Calculated properties

Within PBEsol0, CuCd2GaS4 [I-42m] (-1.5% uniaxial strain along [001]) is found to have a calculated energy band gap of 2.49 eV.
Within r²SCAN, Ag4MoTe4 [I-42m, No. 121] is found to have a total magnetic moment per atom of 0.22 Bohr magnetons per atom.
Within r²SCAN, Cd4Ni3 [R-3m, No. 166] is found to have a ρ of 8.238 g/cm3, an average nearest-neighbour interatomic distance of 2.492 Å, an a of 4.219 Å, a lattice parameter c of 24.55 Å and an avg. 1NN shell distance (Cd site) of 2.746 Å.
AsHMgRa [P3m1, No. 156] was studied in r²SCAN, where its a equals 4.558 Å, its lattice parameter c equals 5.335 Å, its ρ equals 5.644 g/cm3 and its average nearest-neighbour interatomic distance equals 2.291 Å.
BaAs2Nb2O9 [I4/mmm] was studied in r2SCAN+D3(BJ) (remark: doubtful), where its directional harmonic mean hole mass ⟨1/mh*⟩⁻¹ equals 2.123 mₑ.
Fe2MgMnN [P4/mmm, No. 123] ((001)-plane biaxial strain: +1%) was studied in PBEsol, where its cell volume per atom equals 10.9 A^3/atom.
H5NCl2 [Imm2] was studied in HSE06+D3 (remark: doubtful), where its directional harmonic mean hole mass ⟨1/mh*⟩⁻¹ equals 1.777 mₑ.
N2ScY [C2, No. 5] ((010)-plane biaxial strain: -1%) was studied in MACE-MPA-0+D3(BJ) (machine-learned potential), where its cell volume per atom equals 12.7 A^3/atom.
Within PBEsol, C15 CaPd2 [Fd-3m, No. 227] is found to have a cell volume per atom of 18.3 A^3/atom.
Within WC, Ba4Pd [Pm-3m] (on the lattice of Ba4Ni) is found to have a calculated energy band gap of 0.00 eV.
Within PBEsol, Ba2LaTaO6 [P21/c] (+6.75% shear strain between [001] and [010]) is found to have a directional harmonic mean hole mass ⟨1/mh*⟩⁻¹ of 2.053 mₑ, an energy difference ΔE with respect to the unstrained lattice of 8.252 meV/atom and a shearing stress (τ) of 2.772 GPa.
CrRhPtPd [P4mm] (+1.5% biaxial strain in the (100) plane) was studied in r²SCAN, where its total magnetic moment per atom equals 0.00 Bohr magnetons per atom.
Within PET-MAD-S 1.6 (machine-learned potential), Al4InN7Sc2 [R3m, No. 160] is found to have a K0 of 173 GPa.
Within HSE06, ordered Ga0.2Al0.8As [I-4m2, No. 119] ([110] axis strained uniaxially by +2%) is found to have a cell volume per atom of 23.0 A^3/atom.
Within PBEsol+D3(BJ), Cd3S4Sn [Pm, No. 6] is found to have a directional harmonic mean hole mass ⟨1/mh*⟩⁻¹ of 0.871 mₑ.
CoNiPd2Si4 [Pm, No. 6] was studied in LDA (remark: doubtful: it includes the strain energy of another functional's geometry), where its formation energy equals -0.60 eV per atom.
Within PBEsol, CaPb2Te3 [Immm, No. 71] is found to have an effective mass of electrons of 0.15 mₑ.
NiSi4Ti2Zr [Pm, No. 6] ((001)-plane biaxial strain: -1.2%) was studied in PBEsol, where its maximum first-shell Si–neighbour separation r_max equals 2.749 Å and its ε⊥ (normal to the (001) plane) equals 2.235 %.
Within PBEsol, ordered Hf1.5Ti0.5Pt3 [Amm2, No. 38] ((001)-plane biaxial strain: -0.5%) is found to have a cell volume per atom of 16.7 A^3/atom.
Within r2SCAN+D3(BJ), Al6GaNP6 [Cm, No. 8] (remark: doubtful: it includes the strain energy of another functional's geometry) is found to have a formation energy of -0.73 eV per atom.
Within SevenNet-0 (machine-learned potential), Ba2BiLaO6 [C2/m, No. 12] is found to have a GH of 38.81 GPa, a Young's modulus E in the Hill approximation of 103.3 GPa, a Poisson's ratio (Voigt–Reuss–Hill average) of 0.330, a polycrystalline longitudinal elastic wave velocity vl of 4.751 km/s, an aggregate shear-wave velocity VS of 2.392 km/s and a Debye temperature from elastic wave velocities of 307.1 K.
Mg2Ni2Si3 [C2/m, No. 12] (at p = 2 GPa) was studied in PBEsol, where its DOS within ~0.2 eV of EF equals 0.293 states/eV per atom.
Within PET-OMat-S (machine-learned potential), HfLu2O6Sr [R-3, No. 148] ((0001)-plane biaxial strain: +1%) is found to have a cell volume per atom of 15.3 A^3/atom.
Within r2SCAN+D3(BJ)-ATM, Al4AsB2N4P [Cm, No. 8] is found to have a lowest optical-branch frequency at the BZ center (negative for an imaginary mode) of 166.2 cm^-1, an average electronic part of the relative permittivity of 6.353 and an isotropically averaged refractive index n(λ → ∞) of 2.521.